formula	symmetry	method	remark	result
CrO3	Pm-3m	LDA+SOC	not the ground state	net magnetic moment μ 0.00 μB/atom
Pt5NiAg4	P4/mmm	WC	-	DOS within ~0.2 eV of EF 0.791 states/eV per atom; DOS spin polarization near EF -20.79 %; largest atomic spin magnetic moment 0.820 μB